First-principles data

## ZrSi2O6 (C222), -1.5% biaxial strain in the (100) plane
rigid-ion Morse (force field) results
elastic strain energy: 3.532 meV atom⁻¹
mean in-plane normal stress in the tension-positive convention: -2.092 GPa

## Mn₂P (P6̄2m, No. 189), FM state
r2SCAN meta-GGA results
remark: doubtful
E_f: -0.54 eV atom⁻¹